With LAK with a full core hole on r2SCAN geometries, we obtain for an O atom (of a hydroxyl; neighbours Ga at 1.85 Å (which has 4 O), In at 2.21 Å (5 O); H at 0.967 Å; 0.97 Å from the defect) at interstitial H (charge +1; as a hydroxyl; nearest metals Ga at 2.5 Å, In at 2.7 Å, Zn at 3.0 Å, In at 3.2 Å and Ga at 3.6 Å) in a-InGaZnO4 cooled at a rate of 270 × 10¹² K/s (1 eV line broadening, absolute energy scale set by the measured peak of ZnO) (remark: not checked against measurements; a learned potential made the glass) an oxygen K-edge photoabsorption cross section at peak 1 of 2 of 1.20 Mb and a peak absorption cross section at the oxygen K edge (2nd peak out of 2) of 1.00 Mb. Calculations on a C atom (in C7H19HfN2O; bonded to 3 H and O) of the adsorbed product of the step O-Hf(NEtMe)3* + MeOH → O-Hf(NEtMe)2(OMe)* + HNEtMe (earlier: Hf(NEtMe)4 binds at O-H and loses NEtMe as HNEtMe) on OH-terminated α-cristobalite SiO2(101) bearing 4.9 single Si–OH groups per square nanometer (adsorbed at an areal density of 0.61/nm²) with HSE06 ΔSCF on r2SCAN+rVV10 geometries (remark: not checked against measurements; the product may have lower forms) yield a shift in carbon 1s binding energy from that of C bonded to 3 H and O in methanol vapor of -0.86 eV. Calculations on an O atom (bonded to 2 In and 2 Ga; 2.84 Å from the defect) at an O vacancy holding one H (charge +1; as H on metal; the missing O was bonded to 2 In and 2 Ga; nearest metals Ga at 1.8 Å, Ga at 2.0 Å, In at 2.3 Å, In at 2.4 Å and Ga at 3.4 Å) in amorphous oxide with a metal composition of In:Ga:Zn = 4:1:1 with r2SCAN (remark: such values missed their lab check; a learned potential made the glass) yield a C_Q(¹⁷O) of -2.40 MHz and a ηQ of 0.59. With scalar-relativistic PBE0, we obtain for a neutral Ca atom interacting with a neutral Tl atom in vacuum (zero of energy at infinitely separated atoms, lowest electronic state obtained) (remark: not checked against measurements) a pair interaction energy at an interatomic distance of 0.3 Å of 9232.5 eV, a pair interaction energy at an interatomic distance of 0.35 Å of 6212.2 eV, a pair interaction energy at an interatomic distance of 0.4 Å of 4288.5 eV, a pair interaction energy at an interatomic distance of 0.45 Å of 3038.3 eV, a pair interaction energy at an interatomic distance of 0.5 Å of 2215.7 eV and a pair interaction energy at an interatomic distance of 0.6 Å of 1257.0 eV.